monoclinic Co3Ir3W2 [Pm]
functional: MS2
density of states within about 0.2 eV of the Fermi level: 0.416 states/eV per atom
spin polarisation near the Fermi level: 23.81 %
largest spin moment on one atom: 1.355 μB

tetragonal Mg2Sc2Ti [I4/mmm]
functional: revTPSS
density of states within about 0.2 eV of the Fermi level: 0.816 states/eV per atom

monoclinic ordered Ba0.5Sr0.5Si2 [P2/m]
functional: MS-PBEl
density of states within about 0.2 eV of the Fermi level: 0.184 states/eV per atom

Ga2Bi2Te5 [P-3m1]
functional: HSE06
density of states within about 0.2 eV of the Fermi level: 0.271 states/eV per atom